[PET-MAD (on structures that it relaxed, not DFT)] AgMgSrNa in P4/nmm, No. 129, (001) facet: activation energy for dissociative chemisorption of NH3(g) (ML potential energies and geometries) = 0.33 eV, dissociation barrier of adsorbed NH3 (MLIP, on MLIP-relaxed structures) = 0.96 eV
[PET-MAD (on structures that it relaxed, not DFT)] In2NiY in Cmcm, No. 63, (010) facet: activation energy for dissociative chemisorption of NH3(g) (ML potential energies and geometries) = 0.00 eV, dissociation barrier of adsorbed NH3 (MLIP, on MLIP-relaxed structures) = 1.10 eV
[PET-MAD (on structures that it relaxed, not DFT)] ZnThSbN in P4/nmm, No. 129, (102) facet: activation energy for dissociative chemisorption of NH3(g) (ML potential energies and geometries) = 0.00 eV, dissociation barrier of adsorbed NH3 (MLIP, on MLIP-relaxed structures) = 0.62 eV
[PET-MAD (on structures that it relaxed, not DFT)] ThCr2Si2-type Co2ScSi2, (001) facet: activation energy for dissociative chemisorption of NH3(g) (ML potential energies and geometries) = 0.00 eV, dissociation barrier of adsorbed NH3 (MLIP, on MLIP-relaxed structures) = 0.90 eV
[PET-MAD (on structures that it relaxed, not DFT)] ZrLaSb in I4/mmm, No. 139, (001) facet: activation energy for dissociative chemisorption of NH3(g) (ML potential energies and geometries) = 0.50 eV, dissociation barrier of adsorbed NH3 (MLIP, on MLIP-relaxed structures) = 1.14 eV
[PET-MAD (on structures that it relaxed, not DFT)] MgCaNa2 in P4mm, No. 99, (110) facet: activation energy for dissociative chemisorption of NH3(g) (ML potential energies and geometries) = 0.20 eV, dissociation barrier of adsorbed NH3 (MLIP, on MLIP-relaxed structures) = 1.02 eV
[PET-MAD (on structures that it relaxed, not DFT)] Ag2MgBa in Cmcm, No. 63, (131) facet: activation energy for dissociative chemisorption of NH3(g) (ML potential energies and geometries) = 0.43 eV, dissociation barrier of adsorbed NH3 (MLIP, on MLIP-relaxed structures) = 1.12 eV
[PET-MAD (on structures that it relaxed, not DFT)] Y2CoGe2 in C2/m, (001) surface: activation energy for dissociative chemisorption of NH3(g) (ML potential energies and geometries) = 0.00 eV, dissociation barrier of adsorbed NH3 (MLIP, on MLIP-relaxed structures) = 0.86 eV